1. LaIrAs2 [Cmcm]: DFT-r2SCAN average interband ε₂ between 800 and 2500 nm 23
2. CaSn3O(PO4)3 [P21/m]: DFT-r2SCAN number of 5s electrons per tin atom in filled states 1.2, centroid of the occupied Sn 5s PDOS (E_F = 0) -6.31 eV, number of 5p electrons per tin atom in filled states 1.0, centroid of the occupied Sn 5p PDOS (E_F = 0) -7.00 eV, number of 3p electrons per phosphorus atom in filled states 1.1, centroid of the occupied P 3p PDOS (E_F = 0) -7.90 eV
3. orthorhombic Al₆Ga₂Co [Immm]: DFT-r2SCAN average interband ε₂ between 800 and 2500 nm 19
4. tetragonal AlZnZr₆ [P4/mmm]: DFT-r2SCAN ħω_p (intraband, unscreened) 3.40 eV, lowest plasmon frequency 16.12 eV, Q_LSP (−ε′/ε″) at 633 nm 0.15, solar energy absorption of an opaque layer 38 %, visible light transmittance of a 10 nm film 22 %, hyperbolic window width 0.00 eV